DFT results

- K2BiIO6 (space group Fm-3m, No. 225): PBE0 computed energy gap 3.2 eV
- La3Y3InGa2Ge3 (space group C2, No. 5): HISS computed energy gap 0.0 eV
- Ca-Cu-Bi compound Ca2CuBi (space group Immm, No. 71): vdW-DF3-opt2 computed energy gap 0.0 eV
- LiNi2P2 (lithium nickel phosphide) (space group I4/mmm, No. 139): HSE06 computed energy gap 0.0 eV